bulk solid W2Cl10, hypothetical molecular crystal isostructural with the Mo analogue, space group P-1, 1 f.u. per primitive cell; rev-vdW-DF2 (remark: the crystal's vibrations may need more k-points; the crystal's electronic state is unsure); lowest optical phonon frequency ω_opt(Γ) 42 cm-1